DFT results

PBE run on ScSbSe2Te, sheet (remark: doubtful) finished: conduction band minimum below the vacuum level = 3.86 eV
PBEsol run on GeSe, sheet, -1% biaxial strain in its plane finished: conduction band minimum below the vacuum level = 3.40 eV
PBE run on S3 Se1 Sn2, sheet (remark: doubtful) finished: conduction band minimum below the vacuum level = 5.20 eV
PBE run on HfO2 (hafnium dioxide), sheet finished: conduction band minimum below the vacuum level = 2.98 eV
PBE run on Ga1 In1 Se3, sheet finished: conduction band minimum below the vacuum level = 5.90 eV
WC run on ZrS2 (zirconium(IV) sulfide), sheet finished: conduction band minimum below the vacuum level = 6.08 eV
PBEsol run on MoSe2 (molybdenum(IV) selenide), sheet, lattice parameters set to NbSe2 values finished: conduction band minimum below the vacuum level = 4.45 eV
PBEsol run on Pt1 S2 Se2 Sn1, sheet, biaxial strain ε∥ = +3% finished: conduction band minimum below the vacuum level = 4.77 eV
LAK run on Mo1 Se4 W1, sheet finished: conduction band minimum below the vacuum level = 3.62 eV
LDA run on H8 Mg1 Y2, sheet finished: conduction band minimum below the vacuum level = 4.43 eV
PBE run on Hf1 S6 Zr2, sheet finished: conduction band minimum below the vacuum level = 5.32 eV
LDA run on Sn2SSe, sheet finished: conduction band minimum below the vacuum level = 3.63 eV